Computed values

Crystal  Symmetry  Case  Method  Remark  Result
triclinic Ti$_{2}$Sn$_{2}$Te$_{3}$SSe$_{4}$  P1  -  MACE-MPA-0 (machine-learned potential)  -  transverse sound velocity v$_{t}$ of the polycrystalline aggregate 1.221 km s⁻¹; θ$_{D}$ from the mean sound velocity 123.7 K
tetragonal HfZrTa$_{2}$Ge$_{2}$  I4mm  uniaxial strain ∥ [110]: +0.5%  DFT-r2SCAN  -  unit-cell parameter a 3.873 Å; c lattice constant 14.79 Å; ρ 11.63 g/cm³; mean NN distance 2.769 Å; d$_{min}$(Ge–first shell) 2.776 Å; maximum distance from Ge to its first-shell neighbors 2.814 Å
Fr3CsPt2H4  Amm2  -1.5% biaxial strain in the (100) plane  HISS  -  lowest ω$_{opt}$(Γ) (< 0 if imaginary) 21.47 cm^-1
cubic Ti$_{3}$MgC  Pm-3m  constrained to the Ti$_{3}$AlC lattice  PET-OMAD-S (machine-learned potential)  -  lowest ω$_{opt}$(Γ) (< 0 if imaginary) 221.6 cm^-1
rhombohedral Ca$_{2}$Rh$_{3}$Sb  R-3m  constrained to the Ca$_{2}$Rh$_{3}$As lattice  DFT-PBEsol  -  out-of-plane (c-axis) ρλ product 13.85 10⁻¹⁶ Ω m²
cubic TaNi$_{2}$Pb  Fm-3m  -  DFT (LDA)  -  elastic stiffness constant C$_{44}$ 67.60 GPa; Poisson's ratio (Voigt–Reuss–Hill average) 0.414
orthorhombic InGa$_{3}$As$_{2}$Bi$_{2}$  Amm2  -  r²SCAN+D4  -  average volume per atom 28 A^3/atom
triclinic SrAl$_{2}$Ga$_{2}$S$_{7}$  P-1  -  DFT (LDA)  doubtful  directionally averaged hole effective mass (harmonic mean) 1.014 m_0
cubic LaYCu$_{2}$  Fm-3m  -  PET-OMat-S (machine-learned potential)  -  shear modulus (VRH average) 21.53 GPa; E$_{Hill}$ 57.73 GPa; elastic stiffness constant C$_{11}$ 91.00 GPa; elastic stiffness constant C$_{12}$ 45.19 GPa; elastic stiffness constant C$_{44}$ 20.65 GPa; Poisson's ratio (Voigt–Reuss–Hill average) 0.341
orthorhombic LaPdGa$_{2}$Si  Imm2  -  DFT-HSE06  -  average volume per atom 19 A^3/atom
orthorhombic CsLiTe  Pnma  -  DFT-HSE06  -  calculated energy band gap 3.1 eV
cristobalite-type AlPO$_{4}$  I-4  biaxially strained by -3% in the (001) plane, cell otherwise fixed  DFT-PBEsol  -  strain energy per atom 3.816 meV per atom; mean in-plane stress σ$_{∥}$ (positive = tensile) -1.220 GPa
hexagonal AgTi  P-6m2  -  DFT-HSE06  -  calculated energy band gap 0.0 eV
trigonal Mn$_{7}$Al$_{2}$  P-3m1  -  DFT-r2SCAN  doubtful  magnetic moment per atom 0.9 Bohr magnetons per atom
KLaTi2O6  Imm2  -  DFT-PBEsol  doubtful  directionally averaged hole effective mass (harmonic mean) 2.450 m_0
triclinic K$_{2}$SnSe$_{3}$  P-1  (001)-plane biaxial strain: -0.5%  RS-DDH  -  calculated lowest direct band-gap energy E$_{dir}$ 3.248 eV
tetragonal Lu$_{2}$SbO$_{2}$  I4/mmm  -  DFT-PBEsol  -  average volume per atom 18 A^3/atom
trigonal ZrPt$_{2}$S$_{3}$Se$_{3}$  P3m1  -  rVV10  -  elastic stiffness constant C$_{44}$ 20.78 GPa; Poisson's ratio (Voigt–Reuss–Hill average) 0.231
orthorhombic ordered In$_{0.25}$Al$_{0.75}$N  Amm2  (001)-plane biaxial strain: +1.5%  HSE12  -  calculated energy band gap 3.5 eV
Cu6Al2B  Fm-3m  -  DFT-PBEsol  -  density of states within about 0.2 eV of the Fermi energy 0.312 states/eV per atom
BeSO4  I-4  -  DFT-PBEsol  -  lowest ω$_{opt}$(Γ) (< 0 if imaginary) 170.7 cm^-1; mean κ$_{lat}$ (T = 300 K) 14.54 W/(m K); lattice thermal conductivity κ$_{⊥}$ (normal to c) at room temperature 15.45 W/(m K); lattice thermal conductivity in the c direction at room temperature 12.72 W/(m K); average lattice thermal conductivity of the isotopically pure crystal at room temperature 14.57 W/(m K)
rhombohedral PdAu$_{2}$Zn$_{2}$  R-3m  (0001)-plane biaxial strain: -1%  DFT-r2SCAN  without LO-TO splitting  highest phonon wavenumber at q = 0 (without LO–TO splitting) 189 cm^-1
tetragonal CoAuP  P4/nmm  -  DFT-HSE06  -  density of states within about 0.2 eV of the Fermi energy 0.241 states/eV per atom
trigonal ordered Mg$_{0.5}$Zn$_{0.5}$S  P3m1  -  PBEsol on HSE06 bands+SOC  -  μ$_{h}$ (⊥ c, 300 K) 22.14 cm²/(V s); μ$_{h}$,c (300 K) 10.59 cm²/(V s); mean in-plane hole mobility at room temperature (plane of strain) 22.14 cm²/(V s); μ$_{h}$,⊥ (⊥ to strained plane, T = 300 K) 10.59 cm²/(V s)